Calculated properties

AuSc2 (space group Pnma, no. 62), (001) surface by DFT-PBEsol → surface energy per unit area 1.53 J/m²
CrGa4 (space group Im-3m), (411) surface, no spin by DFT-r2SCAN → surface energy per unit area 1.71 J/m²
rock salt indium arsenide, (110) surface by DFT-r2SCAN → surface energy per unit area 0.53 J/m² [observed: InAs (F-43m): surface energy = 0.43 J/m² (single crystal, (110) face, indentation)]
AlZr4N2 (space group Cmcm, no. 63), (130) surface by r2SCAN+rVV10 → surface energy per unit area 1.93 J/m²
InPd7 (space group I4/mmm, no. 139), (116) surface by DFT-r2SCAN → surface energy per unit area 1.55 J/m²
Pd4Zr3 (space group R-3, no. 148), (4-3-11) surface by DFT-r2SCAN → surface energy per unit area 1.72 J/m²
Rh3Ru2FeTi2B2 (space group Pbam, no. 55), (010) surface by DFT-r2SCAN → surface energy per unit area 2.57 J/m²
Al2Zn3Te6 (space group P1, no. 1), (10-1) surface by r2SCAN+rVV10 → surface energy per unit area 0.47 J/m²
Ga4Ti2Tb (space group I4/mmm, no. 139), (001) surface by DFT-r2SCAN → surface energy per unit area 1.48 J/m²
chalcopyrite ZnGeSb2 (space group I-42d, no. 122), (112) surface by DFT-r2SCAN (remark: may be polar) → surface energy per unit area 0.60 J/m²
Tc5Si3 (space group I4/mcm), (211) surface by DFT-PBEsol → surface energy per unit area 2.49 J/m²
AlPt2Pa (space group P6_3/mmc, no. 194), (10-16) surface by DFT-r2SCAN → surface energy per unit area 1.80 J/m²